DFT results

Compound	Symmetry	Functional	Remark	Energy per atom referenced to the R3m structure [meV per atom]
rock-salt SiC	Fm-3m	GFN1-xTB (tight binding)	doubtful: it includes the strain energy of another functional's geometry	872.1